{"compound": "MnTiSi2", "space_group": "Pbam, orthorhombic", "method": "r2SCAN", "modulus of rigidity [GPa]": 122, "Young modulus [GPa]": 290}
{"compound": "Y2LaN3", "space_group": "P61, hexagonal", "system": "neutral N vacancy, N-rich", "method": "r2SCAN", "formation energy [eV]": 3.55}